## gas-phase reaction Ru(EtCp)(dmpd) + H2 → Ru(EtCp)H + Hdmpd, dmpd: 2,4-dimethylpentadienyl
ωB97M(2)//PBE0-D3(BJ) results
remark: not checked against measurements
reaction enthalpy ΔHr at T = 298 K: 310.0 kJ mol⁻¹

## gas-phase reaction SiCl3(CH2CH2CH3) + SiH(OSiH3)3 → Si(OSiH3)3(SiCl2(CH2CH2CH3)) + HCl, second reactant: a molecular model of a hydride; surface modeled: silica
r2SCAN-D4//ωB97X-D3(BJ) results
remark: not checked against measurements
enthalpy change of the reaction at 298 K: 102.2 kJ mol⁻¹